Computed values

[GGA-PBEsol] Ru2Co4Ag in R3m, no. 160, using the Ru2Co4Cu cell parameters: electronic density of states near the Fermi level (within about 0.2 eV) = 1.264 states/eV per atom, spin polarisation near the Fermi level = -23.02 %, highest spin magnetic moment among all atomic sites = 1.585 μB